DFT results

Within HSE06-D3(BJ)//r2SCAN+rVV10 with a ωB97M-V cluster correction, the etch step (*Si)(*SiH)SiF2 + H2O(g) → (*SiH)SiF2(OH) + *SiH (H2O breaking the Si-Si back bond; once the site has reacted with 1 HF) on Si(110), with one H on each top Si atom (1.25 nm² cell) (remark: r2SCAN+rVV10 missed its lab check on barriers; a higher saddle may lie on the way) is found to have an activation energy from the adsorbed state of 0.90 eV, a ΔE‡ measured from the separated reactants of 0.70 eV and a backward barrier of 2.34 eV.
Within rev-vdW-DF2//r2SCAN+rVV10, the reaction NH2* + BuSH → SBu* + NH3 (BuSH = butanethiol) on low-cristobalite SiO2(101) carrying 4.9 surface-bound NH2 species per nm² (1.63 nm² cell) (remark: r2SCAN+rVV10 missed its lab check on barriers; a higher saddle may lie on the way; the slab has a lower form; the surface is metastable, as it has a lower form) is found to have an activation barrier from the adsorbed state of 0.97 eV and a transition-state energy referenced to the reactants at infinite separation of 0.37 eV.